First-principles data

Fe₂CuGa (space group P4/mmm) was studied in DFT-r2SCAN, where its average Bader volume of Fe equals 11.7 Å³, its average Bader volume of Cu equals 12.3 Å³ and its average Bader volume of Ga equals 13.0 Å³.

Cs₂CuPuI₆ (space group C2/m) was studied in r2SCAN+U, where its average Bader volume of Cs equals 43.7 Å³, its average Bader volume of Cu equals 17.7 Å³, its average Bader volume of Pu equals 22.5 Å³ and its average Bader volume of I equals 52.8 Å³.

K2NaHgF6 (space group P21/c) was studied in DFT-r2SCAN, where its average Bader volume of K equals 19.4 Å³, its average Bader volume of Na equals 7.8 Å³, its average Bader volume of Hg equals 15.6 Å³ and its average Bader volume of F equals 16.4 Å³.

Within r2SCAN+rVV10, C₁₇H₉ClO₃ (space group P1̄) is found to have an average Bader volume of C of 10.0 Å³, an average Bader volume of H of 6.5 Å³, an average Bader volume of O of 16.7 Å³ and an average Bader volume of Cl of 30.6 Å³.